Simulation summary

When CoHf2NiSi4 (space group Pm) (lattice fixed to that of Ti2CoNiSi4) is calculated with PBEsol, the electronic density of states near the Fermi level (within about 0.2 eV) is 0.305 states/eV per atom.

We ran PBEsol on GeLaNNi (space group P4/nmm) and found that its electronic density of states near the Fermi level (within about 0.2 eV) is 0.502 states/eV per atom.

When AgPd2Sr2 (space group C2/c) is calculated with HSE06, the electronic density of states near the Fermi level (within about 0.2 eV) is 0.273 states/eV per atom.

When AgCu2TiSe4 (space group I-42m) (on the lattice of AgCu2SnSe4) is calculated with PBEsol, the electronic density of states near the Fermi level (within about 0.2 eV) is 0.808 states/eV per atom.

When rocksalt CdO (-2% (001) biaxial strain) is calculated with rev-vdW-DF2, the electronic density of states near the Fermi level (within about 0.2 eV) is 0.144 states/eV per atom, the elastic strain energy is 7.614 meV/atom and the average in-plane stress (tensile positive) is -4.717 GPa.

When CGa2Mn2Y2 (space group C2/m) is calculated with HSE06, the electronic density of states near the Fermi level (within about 0.2 eV) is 0.367 states/eV per atom, the spin polarisation near the Fermi level is 12.76 % and the maximum local spin moment is 3.551 Bohr magnetons.

When Al8W (space group I4/mmm) (+1% (001) biaxial strain) is calculated with r2SCAN, the electronic density of states near the Fermi level (within about 0.2 eV) is 0.454 states/eV per atom, the elastic strain energy is 1.706 meV/atom and the average in-plane stress (tensile positive) is 1.696 GPa.

When ZrPd2PtSi4 (space group Pm) is calculated with TPSS, the electronic density of states near the Fermi level (within about 0.2 eV) is 0.400 states/eV per atom.

When Cd3FeIr4 (space group P4/mmm) is calculated with PBEsol, the electronic density of states near the Fermi level (within about 0.2 eV) is 0.791 states/eV per atom, the spin polarisation near the Fermi level is 24.26 %, the GH is 57.46 GPa, the Hill-averaged Young's modulus is 157.6 GPa, the elastic modulus C11 is 319.5 GPa and the elastic modulus C12 is 101.4 GPa.

We ran HSE06 on V3Ru4Zn (space group R-3m) and found that its electronic density of states near the Fermi level (within about 0.2 eV) is 0.577 states/eV per atom.

We ran HSE06 on Al3Rh (space group P6_3/mmc) and found that its electronic density of states near the Fermi level (within about 0.2 eV) is 0.143 states/eV per atom.

We ran WC on MgInSnSb (space group P4mm) (+1.5% uniaxial strain along [001], other dimensions held) (remark: doubtful) and found that its electronic density of states near the Fermi level (within about 0.2 eV) is 0.408 states/eV per atom and its ⟨vF⟩ is 9.222 10⁵ m/s.

We ran rMS-RPBEl on Nb3WMo4 (space group P4/mmm) and found that its electronic density of states near the Fermi level (within about 0.2 eV) is 0.519 states/eV per atom.

We ran r2SCAN on ordered Zr0.5Ti1.5Ge (space group Fmm2) (under uniaxial strain of +1.6% in the [100] direction) and found that its electronic density of states near the Fermi level (within about 0.2 eV) is 0.545 states/eV per atom, its elastic strain energy is 2.895 meV/atom and its uniaxial stress σ (positive in tension) is 3.263 GPa.

When PtRh2Sr2 (space group Immm) is calculated with LDA, the electronic density of states near the Fermi level (within about 0.2 eV) is 0.780 states/eV per atom.

We ran r²SCAN+rVV10 on Hf4TiAl3 (space group Fmmm) and found that its electronic density of states near the Fermi level (within about 0.2 eV) is 0.940 states/eV per atom.

We ran PBEsol+SOC on Fe3Co4Si (space group P4/mmm) and found that its electronic density of states near the Fermi level (within about 0.2 eV) is 0.781 states/eV per atom, its maximum local spin moment is 2.730 Bohr magnetons and its max. abs. orbital moment on a single atom is 0.060 Bohr magnetons.

When Al5As2NSb2 (space group R3m) (lattice fixed to that of Ga5NAs2Sb2) is calculated with LDA, the electronic density of states near the Fermi level (within about 0.2 eV) is 0.105 states/eV per atom.

We ran PBEsol on L12 PtNi3 (space group Pm-3m) (+3% uniaxial strain along [110]) and found that its electronic density of states near the Fermi level (within about 0.2 eV) is 1.590 states/eV per atom, its ⟨vF⟩ is 2.579 10⁵ m/s, its spin polarisation near the Fermi level is -66.62 %, its maximum local spin moment is 0.767 Bohr magnetons, its elastic strain energy is 7.992 meV/atom and its uniaxial stress σ (positive in tension) is 7.157 GPa.

When BaIr2Tl5 (space group Immm) is calculated with PBEsol, the electronic density of states near the Fermi level (within about 0.2 eV) is 0.477 states/eV per atom.

We ran r2SCAN on Ag3Al5 (space group Pmmm) and found that its electronic density of states near the Fermi level (within about 0.2 eV) is 0.338 states/eV per atom.

We ran PBEsol on Zr4CoSi4 (space group C2/m) and found that its electronic density of states near the Fermi level (within about 0.2 eV) is 0.395 states/eV per atom.

When Cd4Se4SnTe (space group R3m) (+0.8% (0001) biaxial strain) is calculated with PBEsol, the electronic density of states near the Fermi level (within about 0.2 eV) is 0.138 states/eV per atom, the elastic strain energy is 0.859 meV/atom and the average in-plane stress (tensile positive) is 0.796 GPa.

When Ni2Pd6Ta (space group C2/m) is calculated with PBEsol, the electronic density of states near the Fermi level (within about 0.2 eV) is 0.918 states/eV per atom.